Simulation summary

Compound & Space group & Case & Theory & Result \\
\hline
Rb$_2$CoF$_4$ & I4/mmm & at a temperature of 300 K & r2SCAN+U & phonon thermal conductivity (κ$_{ph}$) 2.4 W/(m K); lattice thermal conductivity without isotope scattering 2.4 W/(m K); lattice thermal conductivity of a polycrystal with 100 nm grains 1.8 W/(m K); phonon thermal diffusivity D$_{ph}$ 1.0 mm²/s; constant-volume heat capacity 2.26 MJ/(m³ K); specific-heat-weighted anharmonic phonon linewidth in percent of frequency 5.3 \\
La$_3$MnGaSe$_7$ & P6$_3$ & at a temperature of 300 K & r2SCAN+rVV10 & phonon thermal conductivity (κ$_{ph}$) 1.2 W/(m K); lattice thermal conductivity without isotope scattering 1.2 W/(m K); lattice thermal conductivity of a polycrystal with 100 nm grains 0.89 W/(m K); phonon thermal diffusivity D$_{ph}$ 0.76 mm²/s; constant-volume heat capacity 1.56 MJ/(m³ K); specific-heat-weighted anharmonic phonon linewidth in percent of frequency 2.1 \\
wurtzite ZnS & P63mc & at 600 K & r²SCAN & phonon thermal conductivity along the a axis 14 W/(m K); lattice thermal conductivity along the b axis 14 W/(m K); lattice part of the thermal conductivity along c 15 W/(m K) \\
Mn2GeS4 & Pnma & at 300 K & r²SCAN & phonon thermal conductivity along the a axis 1.6 W/(m K); lattice thermal conductivity along the b axis 2.4 W/(m K); lattice part of the thermal conductivity along c 3.1 W/(m K) \\